Relaxed structures from a DFT study of a Si vacancy near the interface of HfSiO4 on Si(001)

They can include metastable forms and reference structures, such as a clean host or a free molecule. Learned potentials proposed many of the starting structures, and made any amorphous part.

A periodic cell (H4Hf19O88Si122, charge -2), relaxed in r2SCAN:
233
Lattice="10.8885 0 0 0 10.8885 0 -1.2979 0.0441 32.6726" pbc="T T T"
O 1.139 3.912 0.104
O 3.528 6.779 0.071
O 9.201 1.399 0.153
Si 0.197 5.206 0.507
Si 4.767 5.742 0.476
Si 5.583 10.205 0.511
Si 10.307 0.323 0.72
Si 8.06 2.467 0.662
Si 7.378 8.603 0.694
Si 2.194 2.853 0.817
Si 2.511 7.899 0.766
Si 6.43 1.215 1.804
Si 9.259 4.15 1.789
Si 3.789 4.112 1.94
Si 6.383 6.827 1.862
Si 3.799 9.482 1.922
Si 9.148 9.546 1.918
Si 0.953 1.388 2.125
Si 1.06 6.709 2.1
Si 5.138 2.656 3.205
Si 7.812 5.436 3.169
Si 10.511 8.15 3.265
Si 2.419 10.867 3.279
Si 7.801 10.883 3.323
Si 10.473 2.811 3.384
Si 2.451 5.396 3.428
Si 5.063 8.083 3.374
Si 3.759 1.362 4.64
Si 6.484 4.034 4.607
Si 9.14 6.789 4.604
Si 1.035 9.504 4.607
Si 9.091 1.397 4.72
Si 1.022 4.072 4.73
Si 6.452 9.498 4.671
Si 3.77 6.732 4.804
Si 10.566 0.019 5.952
Si 2.397 2.706 6.04
Si 10.513 5.46 6.006
Si 7.818 8.129 6.014
Si 2.383 8.177 6.021
Si 5.111 10.883 6.019
Si 7.7 2.697 6.139
Si 5.121 5.295 6.113
Si 1.002 6.834 7.337
Si 9.221 9.532 7.302
Si 1.059 1.311 7.364
Si 9.167 4.082 7.383
Si 6.483 6.75 7.398
Si 3.725 9.56 7.377
Si 6.261 1.348 7.576
Si 3.774 3.886 7.556
Si 2.424 5.488 8.632
Si -0.281 2.744 8.691
Si -0.29 8.229 8.694
Si 5.148 8.201 8.707
Si 7.871 10.898 8.656
Si 2.602 0.209 8.764
Si 7.796 5.377 8.791
Si 4.571 2.204 9.359
Si 9.219 1.387 10.03
Si 1.118 4.143 10.021
Si 3.782 6.826 10.045
Si 9.237 6.837 10.032
Si 1.155 9.62 9.978
Si 6.347 3.939 10.072
Si 6.562 9.561 10.063
Si 5.247 0.3 11.15
Si 2.776 2.861 11.108
Si -0.228 0.06 11.333
Si 7.877 2.749 11.423
Si -0.217 5.538 11.358
Si 5.2 5.509 11.407
Si 7.943 8.22 11.42
Si 2.479 8.259 11.391
Si 1.315 1.466 12.431
Si 9.31 4.152 12.64
Si 3.95 9.726 12.555
Si 6.549 1.364 12.816
Si 3.867 4.169 12.787
Si 1.129 6.877 12.784
Si 6.553 6.876 12.753
Si 9.312 9.613 12.767
Si -0.064 2.8 13.8
Si 2.535 0.114 13.908
Si 7.917 5.437 14.027
Si 5.237 8.372 14.048
Si -0.254 8.234 14.142
Si 7.94 0.034 14.193
Si 5.212 2.785 14.187
Si 2.529 5.54 14.161
Si 9.466 1.514 15.207
Si 1.248 9.649 15.339
Si 1.127 4.084 15.37
Si 9.153 6.877 15.409
Si 3.729 1.427 15.467
Si 6.658 4.101 15.543
Si 3.935 6.963 15.46
Si 6.593 9.557 15.659
Si -0.444 5.331 16.533
Si -0.025 0.268 16.572
Si 5.678 5.933 16.646
Si 8.447 3.001 16.724
Si 2.809 8.58 16.764
Si 4.957 10.844 16.797
Si 2.092 2.508 16.856
Si 7.373 7.591 16.851
O 9.418 4.246 17.23
O 0.979 1.341 17.415
O 3.908 9.689 17.536
H 10.072 10.391 17.567
O 0.385 6.183 17.653
O 8.302 2.056 18.032
H 5.256 5.617 18.036
O 5.397 0.879 18.098
O 2.128 8.242 18.235
O 2.454 3.05 18.35
O 7.661 7.568 18.485
Hf 0.625 7.2 19.255
O 3.183 0.677 19.604
Si 4.814 1.037 19.587
O 9.949 8.585 19.748
O -0.289 0.479 19.81
Hf 3.233 9.439 19.799
Hf 8.868 1.753 19.899
Hf 1.542 2.117 19.89
O 9.84 5.916 19.98
O -0.092 3.284 20.108
O 4.184 7.761 20.086
O 5.118 2.473 20.241
O 7.542 0.418 20.271
O 4.352 5.072 20.253
O 1.968 6.288 20.302
Hf 8.273 7.317 20.329
O 1.313 9.263 20.289
O 8.348 3.662 20.409
O 5.231 10.564 20.444
Si -0.192 9.87 20.471
Si 9.739 4.414 20.68
Si 3.535 6.4 20.721
Si 4.244 3.639 20.998
O 2.708 3.179 21.058
O 7.623 9.014 21.247
Si 6.65 10.392 21.405
O 7.066 6.248 21.644
O 1.397 0.973 21.863
O 3.194 9.785 22.03
O -0.592 9.918 22.036
O 9.357 1.683 22.085
O 9.973 4.751 22.261
O 3.63 6.602 22.305
O 9.31 7.383 22.34
O 4.896 3.905 22.501
O 6.934 0.595 22.624
O 5.761 9.27 22.585
Si 2.676 0.315 22.683
O 3.837 1.379 22.919
Si 8.04 1.695 23.094
Si 9.671 6.047 23.197
Hf 7.358 8.027 23.166
Hf -0.167 0.416 23.279
O 7.351 3.135 23.343
Hf 6.558 5.068 23.308
Hf 4.137 8.235 23.295
O 5.75 6.991 23.878
O 8.266 5.902 24.038
O 2.09 8.004 24.011
O 1.862 10.909 24.076
Hf 4.576 2.704 24.196
O 0.057 6.186 24.161
O 8.913 1.015 24.333
O 7.861 9.152 24.647
Si 1.345 6.833 24.87
O -0.226 10.045 24.935
O 5.686 1.323 25.007
O 5.632 4.4 25.172
O 2.433 5.676 25.228
O 3.982 9.22 25.157
O 3.01 3.13 25.329
Hf 1.751 9.45 25.706
Hf 8.876 10.34 25.782
Si 2.522 4.397 26.22
O 0.95 7.702 26.179
Si 5.911 1.105 26.571
Si 4.52 9.273 26.693
O 7.448 0.691 26.914
O -1.052 1.182 26.962
O 1.067 4.273 26.953
O 5.644 8.166 27.067
O 5.059 10.739 27.071
Hf 5.703 4.426 27.221
O 1.211 10.651 27.193
O 5.608 2.497 27.299
O 8.988 9.186 27.398
O 3.585 4.615 27.454
O 3.15 9.106 27.518
Si 0.212 0.772 27.831
O 7.622 4.701 27.755
O 1.131 2.009 28.42
Si 5.798 7.652 28.625
Hf 8.409 1.086 28.683
O 5.185 6.145 28.659
Hf 0.596 4.091 28.804
O 9.565 3.188 28.905
Si 8.485 8.883 28.898
Si 8.639 4.578 29.011
O 7.388 7.674 28.979
O 3.536 0.836 29.099
O -0.933 5.59 29.084
O -0.585 0.278 29.187
O 7.842 10.254 29.463
Si 2.305 1.688 29.609
O 5.244 3.804 29.557
O 4.912 8.574 29.59
Hf 3.675 5.042 29.735
O 1.607 5.708 29.664
Hf 3.344 9.771 29.719
O 7.158 2.061 29.77
O -1.088 8.49 29.828
O 2.404 3.303 29.917
O 1.612 8.773 29.954
O 7.713 4.526 30.35
Si 6.534 3.375 30.448
Hf 0.164 7 30.461
O 1.564 0.664 30.632
Hf 0.18 10.093 30.779
O 3.944 5.376 31.617
O 3.812 10.213 31.614
O -0.973 6.076 31.757
O 6.088 3.151 31.97
H 6.488 8.238 31.991
O 0.374 8.418 32.086
O -1.067 10.794 32.065
H 1.569 2.16 32.398

A periodic cell (H4Hf19O88Si122, charge -4), relaxed in r2SCAN:
233
Lattice="10.8885 0 0 0 10.8885 0 -1.2979 0.0441 32.6726" pbc="T T T"
O 3.552 6.819 0.007
O 9.239 1.44 0.124
O 1.214 3.956 0.067
Si 0.256 5.23 0.51
Si 4.793 5.789 0.472
Si 5.63 10.257 0.506
Si 10.34 0.361 0.709
Si 8.098 2.499 0.657
Si 7.427 8.661 0.669
Si 2.285 2.91 0.79
Si 2.557 7.933 0.765
Si 6.478 1.255 1.809
Si 9.316 4.19 1.755
Si 6.425 6.885 1.828
Si 3.838 9.539 1.895
Si 9.2 9.577 1.914
Si 3.841 4.177 1.958
Si 1.047 1.412 2.06
Si 1.111 6.741 2.105
Si 7.878 5.498 3.121
Si 5.169 2.681 3.205
Si 2.455 0.004 3.286
Si 7.838 0.012 3.325
Si 10.582 2.852 3.312
Si 5.116 8.156 3.346
Si 10.591 8.213 3.281
Si 2.536 5.492 3.465
Si 6.555 4.091 4.532
Si 9.216 1.43 4.624
Si 9.2 6.834 4.587
Si 3.858 1.319 4.657
Si 1.088 4.118 4.706
Si 1.162 9.48 4.68
Si 6.43 9.59 4.705
Si 3.769 6.945 4.833
Si 10.634 0.033 5.918
Si 2.451 2.69 5.981
Si 7.848 2.745 5.99
Si 5.21 5.469 5.955
Si 10.612 5.531 5.994
Si 7.838 8.176 5.97
Si 4.879 10.66 6.184
Si 2.707 8.543 6.296
Si 6.422 1.297 7.217
Si 1.157 6.95 7.235
Si 3.823 4.096 7.297
Si 9.261 4.103 7.312
Si 9.252 9.554 7.278
Si 1.143 1.287 7.363
Si 6.503 6.834 7.391
Si 5.001 8.329 8.488
Si 2.617 10.676 8.487
Si 5.162 2.698 8.638
Si 2.445 5.508 8.605
Si -0.257 8.204 8.641
Si 7.841 10.899 8.609
Si -0.254 2.712 8.658
Si 7.9 5.445 8.698
Si 3.759 1.317 9.93
Si 6.483 9.492 9.949
Si 9.201 1.36 9.986
Si 1.119 4.126 9.983
Si 6.49 4.08 10.028
Si 3.822 6.872 9.959
Si 9.258 6.863 10.013
Si 1.114 9.583 9.975
Si 5.177 0.027 11.312
Si 2.513 2.767 11.321
Si -0.247 5.496 11.338
Si -0.319 10.878 11.327
Si 7.843 2.699 11.385
Si 5.122 5.485 11.358
Si 2.424 8.174 11.362
Si 7.871 8.207 11.375
Si 1.124 1.357 12.573
Si 9.27 4.096 12.628
Si 6.513 6.812 12.721
Si 3.845 9.542 12.669
Si 6.486 1.329 12.804
Si 3.838 4.112 12.784
Si 1.091 6.813 12.786
Si 9.234 9.546 12.771
Si -0.201 2.729 13.883
Si 2.458 0.019 13.956
Si 7.878 5.385 14.003
Si -0.305 8.176 14.141
Si 5.19 8.233 14.095
Si 5.16 2.728 14.202
Si 2.486 5.469 14.161
Si 7.861 10.852 14.186
Si 9.331 1.453 15.27
Si 1.059 4.036 15.377
Si 9.088 6.827 15.406
Si 1.163 9.579 15.393
Si 3.657 1.37 15.478
Si 6.607 4.07 15.534
Si 3.862 6.879 15.509
Si 6.517 9.494 15.662
Si -0.507 5.287 16.532
Si -0.11 0.219 16.598
Si 8.356 2.975 16.748
Si 5.625 5.879 16.67
Si 2.022 2.461 16.846
Si 7.312 7.545 16.846
Si 2.753 8.525 16.77
Si 4.892 10.797 16.799
O 9.372 4.192 17.245
O 0.907 1.3 17.431
O 3.851 9.644 17.572
H 10 10.357 17.617
O 0.319 6.135 17.67
O 5.355 0.831 18.101
O 8.196 2.064 18.087
H 5.258 5.513 18.064
O 2.405 2.999 18.346
O 2.11 8.166 18.264
O 7.627 7.528 18.489
Hf 0.59 7.155 19.256
O 3.151 0.641 19.624
Si 4.781 1 19.589
O -0.319 0.456 19.826
O 9.926 8.552 19.757
Hf 3.203 9.397 19.771
Hf 8.835 1.734 19.909
Hf 1.504 2.074 19.878
O 9.803 5.881 20.001
O -0.129 3.251 20.119
O 4.142 7.726 20.14
O 5.086 2.438 20.242
O 7.524 0.384 20.285
O 4.309 5.038 20.268
O 1.92 6.246 20.332
Hf 8.243 7.288 20.322
O 1.289 9.25 20.289
O 5.21 10.534 20.45
O 8.314 3.636 20.457
Si -0.217 9.842 20.476
Si 9.712 4.383 20.703
Si 3.486 6.358 20.751
Si 4.208 3.599 21.002
O 2.674 3.136 21.056
O 7.603 8.984 21.252
Si 6.627 10.361 21.41
O 7.042 6.22 21.648
O 1.372 0.943 21.878
O 3.173 9.76 22.042
O -0.613 9.886 22.043
O 9.337 1.654 22.099
O 9.967 4.724 22.281
O 3.588 6.544 22.338
O 9.287 7.356 22.353
O 4.873 3.868 22.501
O 6.913 0.563 22.632
O 5.744 9.243 22.586
Si 2.657 0.29 22.691
O 3.82 1.354 22.93
Si 8.018 1.663 23.103
Si 9.65 6.022 23.209
Hf 7.339 8.001 23.17
Hf -0.185 0.384 23.285
Hf 6.533 5.042 23.308
Hf 4.109 8.209 23.276
O 7.323 3.101 23.351
O 5.73 6.963 23.872
O 8.243 5.866 24.045
O 2.07 7.987 24.012
O 1.848 10.888 24.087
Hf 4.575 2.675 24.204
O 0.032 6.172 24.178
O 8.893 0.989 24.342
O 7.848 9.125 24.652
Si 1.329 6.816 24.874
O -0.242 10.015 24.936
O 5.688 1.291 25.009
O 3.993 9.199 25.129
O 5.622 4.377 25.17
O 2.422 5.658 25.21
O 3.003 3.114 25.324
Hf 1.758 9.427 25.715
Hf 8.867 10.314 25.789
Si 2.524 4.387 26.213
O 0.943 7.68 26.185
Si 5.912 1.081 26.575
Si 4.522 9.247 26.67
O 7.449 0.674 26.924
O 1.071 4.271 26.948
O -1.05 1.17 26.952
O 5.654 8.145 27.04
O 5.063 10.708 27.063
Hf 5.706 4.409 27.233
O 1.225 10.669 27.163
O 5.598 2.476 27.287
O 3.594 4.617 27.433
O 9.002 9.164 27.397
O 3.14 9.083 27.469
O 7.634 4.687 27.737
Si 0.222 0.775 27.819
O 1.135 2.015 28.41
O 5.199 6.143 28.645
Si 5.813 7.648 28.606
Hf 8.426 1.081 28.689
Hf 0.606 4.101 28.806
O 9.576 3.179 28.895
Si 8.509 8.871 28.905
Si 8.655 4.575 28.995
O 7.402 7.668 28.965
O 3.542 0.852 29.061
O -0.918 5.583 29.064
O -0.564 0.269 29.171
O 5.262 3.808 29.527
O 4.927 8.586 29.549
O 7.86 10.245 29.457
Si 2.316 1.698 29.594
O 1.629 5.716 29.646
O 7.163 2.065 29.747
Hf 3.685 5.051 29.741
Hf 3.376 9.8 29.739
O -1.06 8.488 29.825
O 2.421 3.312 29.894
O 1.654 8.794 29.953
O 7.725 4.529 30.327
Si 6.546 3.38 30.437
Hf 0.212 7.022 30.488
O 1.588 0.677 30.623
Hf 0.2 10.108 30.79
O 3.965 5.393 31.6
O 3.875 10.266 31.584
O -0.938 6.097 31.742
O 6.102 3.164 31.953
H 6.524 8.31 31.955
O -1.071 10.83 32.017
O 0.39 8.448 32.081
H 1.701 2.282 32.35

A periodic cell (H4Hf19O88Si122, charge -4), relaxed in r2SCAN:
233
Lattice="10.8885 0 0 0 10.8885 0 -1.2979 0.0441 32.6726" pbc="T T T"
O 3.553 6.814 0.032
O 9.238 1.44 0.135
O 1.206 3.959 0.075
Si 0.246 5.234 0.51
Si 4.798 5.786 0.477
Si 5.63 10.262 0.498
Si 10.345 0.365 0.715
Si 8.098 2.503 0.665
Si 7.431 8.666 0.672
Si 2.274 2.904 0.786
Si 2.551 7.933 0.769
Si 6.47 1.255 1.806
Si 9.317 4.191 1.767
Si 6.431 6.886 1.828
Si 3.84 9.543 1.891
Si 9.203 9.587 1.919
Si 3.835 4.163 1.952
Si 1.04 1.42 2.074
Si 1.101 6.746 2.106
Si 7.876 5.501 3.126
Si 5.17 2.686 3.211
Si 2.461 0.009 3.284
Si 7.855 0.04 3.321
Si 10.576 2.855 3.333
Si 5.118 8.16 3.337
Si 10.577 8.21 3.286
Si 2.505 5.452 3.447
Si 6.555 4.094 4.54
Si 9.191 6.838 4.598
Si 3.792 1.384 4.663
Si 9.234 1.422 4.653
Si 1.091 4.096 4.741
Si 1.094 9.554 4.667
Si 6.485 9.561 4.673
Si 3.801 6.868 4.776
Si -0.212 0.12 6.021
Si 7.87 2.772 5.994
Si 5.201 5.43 5.987
Si 10.587 5.514 5.996
Si 7.872 8.192 6.005
Si 2.369 2.65 6.088
Si 2.494 8.3 6.12
Si 5.086 10.859 6.061
Si 6.481 1.399 7.329
Si 3.813 4.056 7.331
Si 9.294 9.571 7.309
Si 9.251 4.122 7.361
Si 6.532 6.806 7.376
Si 1.061 6.89 7.351
Si 1.24 1.181 7.593
Si 3.646 9.768 7.633
Si 7.885 0.025 8.643
Si -0.244 2.709 8.64
Si 2.443 5.474 8.642
Si 5.059 2.638 8.746
Si 7.897 5.46 8.744
Si 5.128 8.22 8.651
Si -0.186 8.319 8.744
Si 3.507 1.063 9.713
Si 1.372 9.841 9.775
Si 9.242 1.378 10.016
Si 1.111 4.094 10.014
Si 6.47 4.055 10.024
Si 3.773 6.846 10.033
Si 9.296 6.896 10.009
Si 6.527 9.554 10.028
Si 2.56 2.686 11.242
Si 5.098 0.087 11.258
Si -0.236 5.508 11.342
Si 2.373 8.258 11.318
Si -0.228 10.85 11.255
Si 7.84 2.697 11.387
Si 5.132 5.461 11.375
Si 7.908 8.206 11.395
Si 1.117 1.382 12.55
Si 9.258 4.116 12.621
Si 3.844 9.556 12.645
Si 6.504 6.829 12.72
Si 9.276 9.593 12.737
Si 6.456 1.326 12.775
Si 3.799 4.083 12.753
Si 1.108 6.846 12.767
Si 2.45 0.041 13.937
Si -0.207 2.743 13.875
Si 7.867 5.403 14.005
Si 2.479 5.474 14.141
Si -0.304 8.193 14.122
Si 5.174 8.258 14.092
Si 5.149 2.741 14.182
Si 7.861 10.868 14.159
Si 9.336 1.453 15.264
Si 1.064 4.042 15.37
Si 9.1 6.839 15.398
Si 1.167 9.59 15.38
Si 3.661 1.376 15.467
Si 6.598 4.073 15.527
Si 3.863 6.873 15.5
Si 6.525 9.508 15.653
Si -0.502 5.291 16.53
Si -0.101 0.224 16.606
Si 8.356 2.975 16.742
Si 5.63 5.883 16.674
Si 2.025 2.467 16.848
Si 7.321 7.553 16.846
Si 2.755 8.522 16.765
Si 4.896 10.8 16.797
O 9.364 4.202 17.236
O 0.913 1.304 17.452
O 3.845 9.652 17.571
H 10.007 10.363 17.626
O 0.311 6.14 17.677
O 5.351 0.836 18.103
O 8.2 2.074 18.089
H 5.272 5.536 18.076
O 2.404 3.013 18.348
O 2.105 8.174 18.262
O 7.625 7.529 18.494
Hf 0.586 7.163 19.256
O 3.145 0.646 19.624
Si 4.776 1.004 19.589
O -0.327 0.462 19.832
O 9.92 8.557 19.762
Hf 3.197 9.401 19.762
Hf 8.828 1.743 19.911
Hf 1.497 2.077 19.866
O 9.799 5.887 20.007
O -0.137 3.255 20.12
O 4.137 7.732 20.141
O 5.081 2.442 20.245
O 7.518 0.391 20.288
O 4.301 5.043 20.269
O 1.914 6.255 20.335
Hf 8.241 7.293 20.322
O 1.285 9.26 20.288
O 8.308 3.643 20.466
Si -0.222 9.849 20.478
O 5.204 10.538 20.452
Si 9.708 4.388 20.706
Si 3.481 6.364 20.751
Si 4.198 3.603 21.001
O 2.666 3.137 21.054
O 7.597 8.989 21.254
Si 6.621 10.366 21.41
O 7.035 6.226 21.653
O 1.364 0.948 21.882
O 3.166 9.763 22.046
O -0.618 9.89 22.046
O 9.329 1.661 22.107
O 9.965 4.728 22.285
O 3.584 6.55 22.338
O 9.28 7.36 22.361
O 4.863 3.875 22.5
O 6.907 0.563 22.637
O 5.737 9.245 22.588
Si 2.649 0.293 22.692
O 3.813 1.356 22.932
Si 8.008 1.666 23.108
Si 9.644 6.024 23.214
Hf 7.331 8.005 23.171
Hf -0.191 0.391 23.284
Hf 6.524 5.05 23.304
Hf 4.1 8.215 23.275
O 7.302 3.099 23.358
O 5.724 6.966 23.875
O 8.237 5.861 24.048
O 2.061 7.991 24.015
O 1.842 10.892 24.09
Hf 4.576 2.676 24.199
O 0.025 6.172 24.186
O 8.883 0.992 24.347
O 7.841 9.124 24.658
Si 1.323 6.819 24.879
O -0.247 10.021 24.94
O 5.678 1.289 25.014
O 3.984 9.201 25.134
O 5.616 4.382 25.175
O 2.418 5.664 25.218
O 3.005 3.119 25.324
Hf 1.749 9.432 25.714
Hf 8.861 10.318 25.788
Si 2.523 4.389 26.213
O 0.937 7.685 26.19
Si 5.906 1.081 26.579
Si 4.517 9.247 26.672
O 7.444 0.678 26.927
O 1.069 4.269 26.949
O -1.055 1.175 26.956
O 5.644 8.14 27.042
O 5.064 10.704 27.071
Hf 5.702 4.409 27.229
O 1.218 10.666 27.172
O 5.594 2.477 27.295
O 3.59 4.615 27.439
O 8.995 9.171 27.402
O 3.137 9.087 27.478
O 7.63 4.687 27.737
Si 0.215 0.776 27.823
O 1.131 2.015 28.412
O 5.196 6.139 28.65
Si 5.806 7.646 28.608
Hf 8.42 1.083 28.69
Hf 0.603 4.1 28.805
O 9.572 3.183 28.898
Si 8.498 8.876 28.907
Si 8.651 4.578 28.994
O 7.395 7.671 28.967
O 3.54 0.851 29.063
O -0.922 5.587 29.062
O -0.572 0.273 29.177
O 5.256 3.805 29.54
O 7.851 10.249 29.463
Si 2.313 1.696 29.594
O 1.624 5.714 29.649
O 4.919 8.58 29.554
Hf 3.682 5.048 29.742
Hf 3.366 9.794 29.728
O 7.164 2.068 29.757
O -1.071 8.491 29.829
O 2.417 3.309 29.898
O 1.643 8.789 29.945
O 7.722 4.535 30.328
Si 6.545 3.384 30.443
Hf 0.201 7.021 30.478
O 1.586 0.67 30.62
Hf 0.196 10.104 30.788
O 3.961 5.395 31.605
O 3.865 10.25 31.583
O -0.943 6.096 31.741
O 6.107 3.171 31.962
H 6.537 8.311 31.962
O -1.063 10.832 32.029
O 0.394 8.442 32.078
H 1.677 2.269 32.343

A periodic cell (H4Hf19O88Si122, charge -4), relaxed in r2SCAN:
233
Lattice="10.8885 0 0 0 10.8885 0 -1.2979 0.0441 32.6726" pbc="T T T"
O 3.519 6.857 0.031
O 1.184 3.979 0.09
O 9.218 1.476 0.156
Si 0.225 5.258 0.511
Si 4.76 5.833 0.486
Si 5.58 10.291 0.503
Si 10.303 0.383 0.731
Si 8.07 2.534 0.671
Si 7.375 8.701 0.699
Si 2.267 2.959 0.827
Si 2.513 7.967 0.774
Si 6.435 1.296 1.811
Si 9.283 4.231 1.766
Si 6.375 6.934 1.871
Si 3.8 9.571 1.905
Si 3.797 4.257 2.004
Si 9.12 9.63 1.964
Si 1.021 1.44 2.065
Si 1.061 6.774 2.111
Si 7.843 5.541 3.133
Si 5.157 2.755 3.198
Si 2.431 0.039 3.29
Si 10.552 2.882 3.306
Si 10.507 8.221 3.268
Si 7.754 0.071 3.379
Si 5.06 8.215 3.385
Si 2.478 5.56 3.507
Si 3.806 1.43 4.621
Si 9.183 1.475 4.63
Si 6.524 4.157 4.562
Si 9.132 6.871 4.622
Si 1.045 9.539 4.623
Si 1.045 4.149 4.715
Si 6.348 9.63 4.789
Si 3.741 7 4.89
Si 10.596 0.08 5.924
Si 2.414 2.734 5.991
Si 7.856 2.812 5.991
Si 5.174 5.516 6.008
Si 10.542 5.522 5.991
Si 7.796 8.224 6.025
Si 4.899 0.055 6.201
Si 2.398 8.466 6.245
Si 1.279 1.158 7.319
Si 6.501 1.402 7.302
Si 3.822 4.094 7.329
Si 1.05 6.862 7.321
Si 9.262 9.566 7.307
Si 9.273 4.094 7.368
Si 6.443 6.906 7.445
Si 3.053 10.273 8.072
Si 7.877 0.018 8.649
Si -0.166 2.635 8.643
Si 2.456 5.485 8.646
Si 5.188 2.733 8.7
Si 7.891 5.477 8.731
Si -0.272 8.201 8.695
Si 4.969 8.376 8.735
Si 3.847 1.166 9.829
Si 1.309 9.51 9.853
Si 9.287 1.328 10.004
Si 1.159 4.06 10
Si 6.555 4.069 10.072
Si 3.823 6.799 10.065
Si 9.285 6.829 10.059
Si 6.567 9.513 10.056
Si 2.576 2.643 11.242
Si -0.161 10.819 11.239
Si -0.206 5.442 11.349
Si 5.231 0.03 11.364
Si 7.918 2.664 11.398
Si 5.192 5.44 11.406
Si 2.441 8.133 11.409
Si 7.931 8.163 11.426
Si 1.173 1.326 12.559
Si 9.303 4.079 12.653
Si 3.874 9.527 12.686
Si 9.342 9.53 12.735
Si 6.552 1.319 12.836
Si 3.876 4.027 12.752
Si 1.116 6.763 12.812
Si 6.542 6.805 12.775
Si -0.156 2.7 13.852
Si 2.488 10.897 13.946
Si 7.913 5.37 14.008
Si 2.53 5.402 14.13
Si -0.266 8.143 14.144
Si 5.213 8.226 14.102
Si 5.207 2.702 14.207
Si 7.936 10.823 14.163
Si 9.392 1.427 15.253
Si 1.109 3.98 15.354
Si 9.131 6.794 15.411
Si 1.208 9.563 15.379
Si 3.699 1.336 15.468
Si 6.662 4.04 15.528
Si 3.903 6.832 15.486
Si 6.58 9.448 15.65
Si -0.451 5.241 16.496
Si -0.058 0.195 16.58
Si 5.672 5.843 16.64
Si 8.406 2.942 16.712
Si 2.789 8.485 16.726
Si 2.068 2.425 16.819
Si 7.351 7.504 16.818
Si 4.951 10.757 16.763
O 9.426 4.15 17.218
O 0.952 1.273 17.437
O 3.893 9.6 17.526
O 0.371 6.082 17.649
H 10.039 10.328 17.587
H 5.279 5.47 18.026
O 5.384 0.793 18.081
O 8.218 2.042 18.058
O 2.138 8.14 18.227
O 2.443 2.986 18.317
O 7.649 7.515 18.472
Hf 0.609 7.132 19.215
O 3.168 0.62 19.591
Si 4.798 0.982 19.56
O 9.945 8.532 19.738
Hf 3.219 9.377 19.709
O -0.313 0.441 19.803
Hf 1.516 2.052 19.823
Hf 8.846 1.725 19.88
O 9.817 5.869 19.978
O -0.116 3.234 20.096
O 4.155 7.716 20.125
O 5.097 2.423 20.215
O 1.311 9.246 20.249
O 7.535 0.378 20.274
O 4.314 5.03 20.259
O 1.928 6.242 20.32
Hf 8.261 7.281 20.297
O 8.33 3.624 20.439
Si -0.197 9.827 20.447
O 5.22 10.521 20.436
Si 9.73 4.37 20.678
Si 3.495 6.353 20.738
O 2.681 3.11 21.021
Si 4.211 3.582 20.973
O 7.607 8.973 21.236
Si 6.634 10.354 21.391
O 7.048 6.21 21.637
O 1.372 0.93 21.855
O 3.179 9.747 22.036
O -0.595 9.869 22.017
O 9.341 1.642 22.087
O 9.983 4.715 22.259
O 3.593 6.548 22.326
O 9.29 7.345 22.343
O 4.87 3.855 22.48
O 6.912 0.553 22.62
O 5.749 9.232 22.578
Si 2.653 0.277 22.669
O 3.808 1.347 22.924
Si 8.016 1.657 23.084
Hf 7.34 7.989 23.149
Si 9.656 6.007 23.192
Hf -0.187 0.377 23.252
O 7.32 3.093 23.336
Hf 6.535 5.037 23.279
Hf 4.106 8.211 23.266
O 5.735 6.953 23.861
O 8.25 5.84 24.028
O 2.063 7.99 24.007
O 1.84 10.883 24.069
Hf 4.554 2.678 24.183
O 0.035 6.16 24.168
O 8.886 0.981 24.328
O 7.852 9.108 24.642
Si 1.322 6.82 24.868
O -0.247 10.017 24.927
O 5.66 1.3 25.009
O 3.974 9.2 25.139
O 5.611 4.373 25.166
O 2.421 5.671 25.222
O 2.991 3.122 25.322
Hf 1.732 9.439 25.696
Hf 8.855 10.314 25.767
Si 2.514 4.393 26.213
O 0.929 7.689 26.177
Si 5.894 1.089 26.571
Si 4.5 9.261 26.678
O 7.431 0.672 26.908
O -1.07 1.185 26.948
O 1.058 4.28 26.948
O 5.631 8.161 27.056
O 5.038 10.725 27.076
Hf 5.687 4.414 27.212
O 1.209 10.685 27.156
O 5.603 2.482 27.302
O 3.579 4.614 27.442
O 8.983 9.175 27.393
O 3.126 9.097 27.496
O 7.61 4.709 27.738
Si 0.202 0.787 27.812
O 1.106 2.028 28.421
Si 5.79 7.654 28.616
Hf 8.401 1.094 28.67
O 5.176 6.149 28.655
Hf 0.585 4.118 28.801
O 9.554 3.203 28.888
Si 8.482 8.887 28.897
Si 8.632 4.596 28.993
O 7.38 7.681 28.974
O 3.482 0.851 29.097
O -0.94 5.605 29.07
O -0.592 0.28 29.166
O 7.832 10.262 29.447
Si 2.265 1.713 29.626
O 5.233 3.811 29.552
O 1.608 5.737 29.65
O 4.905 8.581 29.577
Hf 3.347 9.789 29.724
O 7.155 2.076 29.761
Hf 3.668 5.06 29.751
O -1.093 8.508 29.83
O 2.388 3.33 29.909
O 1.609 8.823 29.954
O 7.705 4.545 30.33
Si 6.531 3.391 30.441
Hf 0.182 7.044 30.477
O 1.51 0.736 30.677
Hf 0.156 10.135 30.799
O 3.933 5.422 31.623
O 3.821 10.274 31.59
O -0.964 6.122 31.749
O 6.087 3.186 31.963
H 6.49 8.327 31.998
O -1.135 10.812 32.044
O 0.361 8.474 32.087
H 1.741 2.352 32.414
